Calculated properties

When a two-dimensional (2D) nanosheet of ScClI2 [C2/m, #12] (2 layers thick) is calculated with BEEF-vdW, the calculated energy gap is 2.19 eV. We ran HSEsol on the (110) surface plane of BaSrAl2 [Cmcm, #63] (8.8 Å thick) (remark: doubtful: it includes the strain energy of another functional's geometry) and found that its surface energy is 0.70 J/m^2. When a neutral Ga vacancy in Hf3Ta2Ga3 [P-31m] (48-atom cell) is calculated with HISS, the average DOS within approximately ±0.4 eV of the Fermi level is 0.381 states/eV per atom. We ran r2SCAN+SOC on LiBi [P4/mmm, #123] and found that its average DOS within approximately ±0.2 eV of the Fermi level is 0.309 states/eV per atom and its average vF is 11.86 10⁵ m/s.